DFT results

According to r²SCAN+rVV10, one CO2 molecule in non-crystalline SiO2 of normal mass density from a bond-switching simulation (at one cell's lowest site, centred 2.68 Å from the nearest atom of the undisturbed glass, closest contact C to O 2.73 Å, at rest) (remark: the glass is a bond-switching model) has a highest harmonic vibrational wavenumber of the guest in the rigid glass of 2420 cm⁻¹, a 2nd highest harmonic eigenfrequency of the guest with the glass immobilised of 1360 cm⁻¹, a 3rd highest harmonic frequency from the guest-only partial Hessian of 640 cm⁻¹, a 4th highest harmonic frequency of the guest (host atoms fixed) of 620 cm⁻¹, a 5th highest harmonic frequency of the guest (host atoms fixed) of 160 cm⁻¹ and a 6th highest harmonic frequency of the guest (host atoms fixed) of 140 cm⁻¹.
At the r2SCAN level, an O atom (bonded to 1 Ga and 2 Zn; 3.67 Å from the defect) at interstitial H (charge -1; as a hydroxyl; nearest metals Zn at 2.5 Å, In at 2.9 Å, Ga at 3.3 Å, Ga at 3.4 Å and Zn at 3.6 Å) in underdense amorphous InGaZnO4 of density 4.75 g/cm³ (remark: not checked against measurements; a learned potential made the glass; it may ionize in a larger cell; metals trap two of the electrons, and in HSE06 such forms are almost never as stable as charge +1; without the cell's charged background, about 0.2 eV higher per unit of positive charge; with the core hole its sign may differ) shows an initial-state chemical shift of the O 1s binding energy from its mean in the defect-free film of -0.05 eV and a change in the atom's initial-state O 1s binding energy on introducing the defect of 0.08 eV.
At the r²SCAN on r²SCAN+rVV10 geometries level, a Mo atom (in Cl3MoO; bonded to O and 3 Cl, and to 2 O of the surface) of the adsorbed product of the step O-H* + MoOCl4 → O-MoOCl3* + HCl on hydroxylated monoclinic HfO2(-111), with 2.3 terminal OH and 2.3 bridging OH per nm² (coverage 0.76 per nm²) (remark: the product may have lower forms; less sure, as electrons probably drifted into a level that the hole pulls down) shows a final-state partial charge on Mo from Bader analysis, including the charge of the core hole of 2.21 e and a Bader electron gain ΔN of the adsorbate in response to core ionization (overestimates the transferred charge) of 0.60.
At the PBEsol level, the Σ61 (650)[001] symmetric tilt grain boundary in fcc Rh (remark: not checked against measurements; a lower structure may exist; may depend on the cell's size) shows an interfacial work of separation of 4.82 J/m².
At the r²SCAN ΔSCF on r²SCAN+rVV10 geometries level, a Hf atom (in HfI3; bonded to 3 I, and to Si of the surface) of the adsorbed product of the step Si-H* + HfI4 → Si-HfI3* + HI on Si(100)-(2×1), with one H on each dimer atom (coverage 0.85 per nm²) (remark: not checked against measurements; the product may have lower forms; less sure for a transition metal in a compound) shows a Hf 4f7/2 XPS shift due to initial-state effects, relative to Hf with 4 bonded I neighbors in HfI4 vapor of -0.31 eV.
According to r2SCAN, a Ga atom (with a share of the trapped electrons; neighbours O at 1.87, 1.87 and 1.98 Å; nearest metal In at 2.71 Å; 2.09 Å from the defect) at an O vacancy holding one H (charge -1; as H on metal; the missing O was bonded to 1 Ga and 2 Zn; nearest metals Zn at 2.0 Å, Zn at 2.0 Å, Ga at 2.1 Å, In at 2.6 Å and Ga at 3.3 Å) in amorphous 5:1:3 indium-gallium-zinc oxide (remark: a learned potential made the glass; metals trap two of the electrons, and in HSE06 such forms are almost never as stable as charge +1) has a defect-induced increase in the s-electron population of the atom's sphere of 0.08.
According to B2GP-PLYP-D3(BJ)//ωB97X-D3(BJ), the gas-phase ion-pair formation e⁻ + AlMe2F → AlMe2⁺ + F⁻ + e⁻ (remark: not checked against measurements) has a thermodynamic threshold energy at 0 K of 9.64 eV.
According to B2GP-PLYP-D3(BJ)//ωB97X-D3(BJ), H atom loss from gaseous GaH2F to form GaHF (remark: not checked against measurements) has a ΔE_diss(0 K) of 3.27 eV.